DFT results

Calculations on Cs3Cu2I [No. 123] with DFT (PBEsol) yield a ΔE_f of -0.20 eV per atom.